Computed values

Crystal & Space group & Case & Functional & Remark & Result & experimental value \\
\hline
HgSiN2 & P3m1 & (11-20) facet, thickness t = 7.8 Å & GGA-PBE & doubtful: the cells may differ in a second way, such as a distortion that only some of them made, so their differences needn't come from the stated change & EA 5.25 eV & - \\
arsenopyrite iron arsenic sulfide & - & (001) facet, thickness t = 10.5 Å & LDA & doubtful & calculated band gap 0.00 eV & bulk FeAsS (P21/c): band gap = 0.78 eV \\
Ca6Ge2SO & C2/m & - & r²SCAN & - & Hill-averaged shear modulus GH 24.76 GPa; VRH Young's modulus 63.84 GPa; Poisson's ratio νH in the Hill approximation 0.289; aggregate compressional wave velocity VP 5.313 km s⁻¹; speed of sound (shear waves, polycrystal) 2.895 km s⁻¹; Debye temperature from elastic constants 331.6 K & - \\
Ga-Au-Bi compound Ga2AuBi3 & P6/mmm & (11-20) facet, thickness t = 5.4 Å & PBE+D3(BJ) & doubtful & average DOS within approximately ±0.2 eV of the Fermi level 0.583 states/eV per atom & - \\
LaYSc2O6 (lanthanum yttrium scandium oxide) & R3 & - & HSE06 & - & calculated largest energy gap near the Fermi level 5.827 eV; calculated energy gap between occupied and unoccupied states 5.827 eV & - \\
CoNi2Si6 (cobalt nickel silicide) & P-3m1 & (10-10) facet, thickness t = 13.1 Å & GGA-PBEsol & - & calculated band gap 0.00 eV & - \\
3R-MoTe2 & R3m & Fe substituting for Mo, 25% Fe & LDA (VWN) & - & total spin moment per cell 2 μB; maximum local spin moment 1.918 μB & - \\
Ni2AlAs (nickel aluminum arsenide) & Pmn21 & (010) facet, thickness t = 10.8 Å & LDA & - & calculated band gap 0.00 eV & - \\
WC-type chromium monocarbide & P-6m2 & (11-20) facet, thickness t = 8.0 Å & PW91 & doubtful & average DOS within approximately ±0.2 eV of the Fermi level 0.659 states/eV per atom & - \\
Ga2Al3P2As3 & Imm2 & (100) surface, 8.0 Å film & PBEsol+D3(BJ) & - & ionization energy 5.39 eV & - \\
Mg2HgZnO4 (magnesium mercury zinc oxide) & Amm2 & (010) facet, thickness t = 15.9 Å & r²SCAN & - & calculated band gap 0.77 eV & - \\
MnCoF4 (manganese cobalt fluoride) & - & slab model of the (100) surface, thickness ≈ 10 Å, indexed as {110} in the underlying tetragonal cell & GGA-PBEsol & not the ground state & net magnetic moment μ 1.29 μB/atom & - \\
T′-lanthanum cuprate & - & (100) facet, thickness t = 9.9 Å & optB88-vdW & - & WF 4.48 eV & - \\
VReSi4 (vanadium rhenium silicide) & C2/m & - & LDA & - & average DOS within approximately ±0.2 eV of the Fermi level 0.162 states/eV per atom & - \\
Hf2ZrS4Se2 & C2/m & - & PET-OMat-S+D3(BJ) (machine-learned potential) & - & formation energy from the elements -1.57 eV atom⁻¹ & - \\
SnGe3SSe3 & Pm & bismuth substitutional on germanium (BiGe) (next to 1 S and 2 Se), 1/12 substitution & LDA & doubtful: it includes the strain energy of another functional's geometry & substitutional energy 0.57 eV & - \\